First-principles data

r²SCAN run on Cd4STe3 in R3m finished: calculated bandgap energy = 0.66 eV
r²SCAN run on Ni3RuY4 in I4/mmm, under biaxial strain of -1.5% in the (001) plane finished: strain perpendicular to the (001) plane = 1.333 %